First-principles data

r²SCAN run on PtCu (P63/mmc) finished: density of states N(E) averaged over approximately EF ± 0.2 eV = 0.376 states/eV per atom, average Fermi velocity = 8.138 10⁵ m/s
PW91 run on Hf4Cr2CN (P-3m1) finished: density of states N(E) averaged over approximately EF ± 0.2 eV = 0.638 states/eV per atom, electron spin polarization in an energy window around EF = 0.11 %, largest on-site spin moment = 2.383 μB
GGA-PBEsol run on PbB2CGe (Ima2), under 9 GPa pressure finished: density of states N(E) averaged over approximately EF ± 0.2 eV = 0.158 states/eV per atom
r2SCAN+D3(BJ)-ATM run on Hf3MoN4 (Cmmm) finished: density of states N(E) averaged over approximately EF ± 0.2 eV = 0.220 states/eV per atom, Hill shear modulus = 169.8 GPa, Hill Young's modulus EH = 426.4 GPa, Hill-averaged Poisson ratio = 0.255, polycrystalline P-wave velocity = 6.373 km s⁻¹, transverse elastic wave velocity in the polycrystal = 3.653 km s⁻¹